HSE06 at r2SCAN's lattice run on zinc-blende GaP (F-43m), Si on Ga's site next to interstitial H, charge 0, C3v symmetry, local vibrational mode: the highest of 4, mainly a stretch of Si-H finished: ω_harm (64-site cell, 1 k-point) = 1831 cm⁻¹
BEEF-vdW on rev-vdW-DF2 geometries run on bare rutile SnO₂(110), ordered monolayer of the phosphonic acid C6H6F9O3P (R-PO(OH)2 → RPO3H* + H*, R = 1H,1H,2H,2H-perfluorohexyl, H* on a surface anion), coverage 2.33 molecules nm⁻², 1 per surface cell (remark: not checked against measurements; sensitive to the slab's thickness; protons moved, so the layer isn't quite the equation's product) finished: per-molecule reaction energy ΔEr (from the uncoated surface and gaseous reactant, ΔEr < 0 favorable) = -3.58 eV
rev-vdW-DF2//r2SCAN+rVV10 run on MgCp2 adsorbed on Si(100)-(2×1), with one F on each dimer atom, intact molecule, surface coverage 0.85 nm^-2 (remark: not checked against measurements) finished: binding energy to the surface (negative if bound) = -0.32 eV
PBEsol ΔSCF on HSE06 geometries run on amorphous Al2O3 on β-Ga2O3(-201), Al atom (bonded to 3 O at 1.79 to 1.93 Å; 1.7 Å from the defect's centre; 2.5 Å into the amorphous Al2O3 from the interface) at an O vacancy (charge 0; 1.9 Å into the amorphous Al2O3 from the interface) in a stack (remark: atoms' shifts narrowly missed their lab check; one small model of the interface; the glass has partly ordered; the frozen core made Al's shifts 12% off in test molecules) finished: EB(Al 2p, with defect) − EB(Al 2p, same atom without defect) = -0.71 eV, Al 2p initial-state shift referenced to the same atom without the defect = 0.05 eV, core-hole screening contribution to the Al 2p shift with respect to the same atom in the absence of the defect = -0.76 eV
r2SCAN+rVV10 run on a regular Al-O bond near the interface of amorphous Al2O3 on amorphous SiO2, 0.1 Å into the amorphous Al2O3 from interface 2, total charge 0, reaction: Al-O + H2 → Al-H + H-O (remark: one path at one site in one model; the bonds that change differ from those named; more than one step, with one saddle converged; not checked against measurements) finished: Ea,fwd = 1.97 eV, reverse energy barrier = 1.08 eV
r2SCAN+rVV10 run on EtOH adsorbed on α-cristobalite SiO2(101) with 4.9 OCH3 per nm², intact molecule, surface coverage 0.61 nm^-2 (remark: not checked against measurements; distant slab atoms move, so it may depend on the cell's size) finished: binding energy to the surface (negative if bound) = -0.54 eV
transition-state theory with Eckart tunneling on PW6B95-D3(BJ)//ωB97X-D3(BJ) run on vapor-phase reaction between the acetylacetonato complex Cu(acac) and H₂O yielding CuH(acac)(OH), acac: acetylacetonate (remark: the same calculation in ωB97M-V missed its lab check on rates; in ωB97M-V at 300 °C it's limited by the product's own Gibbs energy, so only an upper bound; a species has a lower, rearranged form; may be far slower at low pressure) finished: base-10 logarithm of the limiting high-pressure rate constant k∞ in cm³ molecule⁻¹ s⁻¹ at 100 °C = -28.8, base-10 logarithm of the limiting high-pressure rate constant k∞ in cm³ molecule⁻¹ s⁻¹ at 200 °C = -25.6, base-10 logarithm of the limiting high-pressure rate constant k∞ in cm³ molecule⁻¹ s⁻¹ at 300 °C = -23.4, base-10 logarithm of the limiting high-pressure rate constant k∞ in cm³ molecule⁻¹ s⁻¹ at 400 °C = -21.8
DFT-r2SCAN run on tetragonal PbTiO₃, Ptᵢ finished: QTAIM charge of the Pt atom with the defect in the +2 charge state = 0.74 e
harmonic transition-state theory on RPBE//rev-vdW-DF2 run on reaction Si₃H₈* + I* → SiH₃SiH₂SiH₂* + HI* on Si-terminated NbSi₂(10-12) precovered with 5.2 I per nm², in-plane cell area 1.53 nm² (remark: the layer rearranges into a higher form than its reference, and a lower one may exist; the barrier may be too high, as the path starts above the reactants' lowest state; the surface itself rearranges) finished: log₁₀(k_−1/s⁻¹), reverse step, per site with θ = 1 for each reacting adsorbate, T = 300 °C = 0.4
PBEsol on HSE06 geometries run on cubic Y₂O₃, N_O–Ge_Y center, charge -1, spin 1/2, on the Y site with 6 O at a mean 2.28 Å, about C1 symmetry, nucleus: O with 3 Y at 2.13 to 2.22 Å, 2.98 Å from the atom with the most spin (remark: this charge is never the stable one) finished: isotropic part of the ¹⁷O hyperfine tensor = -29.4 MHz, electron–nuclear dipolar coupling constant T for ¹⁷O (A∥ = A_iso + 2T) = -7.17 MHz, oxygen-17 quadrupole coupling constant (QCC) = -1.62 MHz, spin density integrated over the atom's Voronoi cell = 0.063 electrons
rev-vdW-DF2 run on the reaction Rh(acac)(cod)* + O* → Rh(acac)* + cyclo[CH(O)CH2CH2CHCHCH2CH2CH]* on Rh(111) precovered with 7.6 O per nm², 1.57 nm² cell, acac: acetylacetonate, cod: 1,5-cyclooctadiene (remark: this method missed its lab check on clean surfaces' barriers; the layer rearranges into a higher form than its reference, and a lower one may exist; the layer has a lower arrangement that the search missed; the barrier may be too high, as the path starts above the reactants' lowest state; the search may have missed a lower arrangement of the layer; the barrier may be too low, as DFT didn't follow the whole path; DFT didn't follow the whole path) finished: barrier height from the separately adsorbed reactants = 3.82 eV
PBE0-D3(BJ) on r2SCAN+rVV10 geometries run on a-Na₂Si₂O₅, reaction Si-O + HF → Si-F + H-O of one molecule with one Si-O bond, at one 1.57 Å bond between the attacked Si (bonded to 4 O) and the leaving O (bonded to 1 Si and 3 Na, at 94°, 99° and 127° to the bond), selected for its low transition state (remark: the same calculation in r2SCAN+rVV10 missed its lab check on reaction energies; a learned potential made the glass; other bonds change too; the search is unsure in glasses with a metal; the attacked bond doesn't fully break) finished: energy of reaction from the separated gas molecule and glass, negative when energetically favored = -1.08 eV
HSE06 on r2SCAN geometries run on amorphous In-Ga-Zn oxide (In:Ga:Zn = 1:4:1), Zn atom (bonded to 4 O; 3.61 Å from the defect) at an O vacancy holding two H (charge 0; as two H on metals; the missing O was bonded to 2 Ga and 1 Zn; nearest metals Ga at 1.8 Å, Ga at 2.4 Å, Zn at 2.6 Å, Ga at 3.0 Å and Ga at 3.6 Å) (remark: such values missed their lab check; a learned potential made the glass; includes a lasting rearrangement of the glass) finished: ⁶⁷Zn NQCC (C_Q) = -22.3 MHz
DFT-r2SCAN run on amorphous In2O3, H atom (neighbours In at 1.76 Å (which has 4 O); nearest O at 2.52 and 2.60 Å) at an O vacancy with one H 2.1 Å away (charge -1; as H on metal; the missing O was bonded to 3 In; the metals nearest to the vacant site are In at 1.6 Å, In at 1.8 Å, In at 2.1 Å, In at 3.6 Å and In at 3.8 Å) (remark: such values missed their lab check, which had only other elements; a learned potential made the glass; it may ionize in a larger cell; metals trap two of the electrons, and in HSE06 such forms are almost never as stable as charge +1) finished: nuclear quadrupole coupling constant C_Q of ²H = 0.049 MHz, asymmetry ηQ of the quadrupole coupling tensor = 0.15
rev-vdW-DF2//r2SCAN+rVV10 run on clean InN(000-1)-(2×2) with In adatoms, reaction NH3(g) → NH2* + H* (dissociative adsorption; NH2 goes to the In adatom and H to the N rest atom) at an adatom and the nearest rest atom (bare In and bare N), A = 1.30 nm² per surface cell (remark: not checked against measurements) finished: reactant adsorption energy (negative if bound) = -1.01 eV, energy of reaction, from isolated reactants to product = -2.16 eV
ωB97M-V//r2SCAN+rVV10 run on clean AlSb (110), neutral N atom on Sb's site, A = 1.61 nm² per surface cell (remark: r2SCAN+rVV10 missed its lab check) finished: segregation energy from the sixth atomic layer to the top atomic layer, negative if favourable = -1.02 eV, segregation energy, 6th atomic layer → 2nd atomic layer (negative = favourable) = -0.65 eV, E(layer 3) − E(layer 6) = 0.03 eV